We ran DFT-r2SCAN on orthorhombic Mg2Pt3Si5 (Cmc21, #36) and found that its DOS at E_F with SOC is 0.23 per eV per atom and its E_coh with spin-orbit coupling is 4.72 eV per atom.
When rhombohedral Ca2PtGa (R3m, #160) is calculated with r²SCAN+rVV10, the electric field gradient V_zz at Ga is 14.0 ×10²¹ V/m², the η of the EFG at Ga is 0.00, the absolute value of eQV_zz/h at the gallium nucleus is 57.9 MHz and the max. NQR freq. (Ga) is 29.0 MHz.